* VFeF₆ (space group R-3), (0001) plane strained biaxially by +1%: MACE-MPA-0 (machine-learned potential) volume 15.2 Å³ per atom
* HfTi₄VN₆ (space group P4/mmm): PET-OMAD-S (machine-learned potential) volume 9.6 Å³ per atom
* PtNi₂Al (space group I-4m2): EAM (force field) volume 12.9 Å³ per atom
* BaCu₂O₃ (space group Cmmm): MACE-MPA-0 (machine-learned potential) volume 15.5 Å³ per atom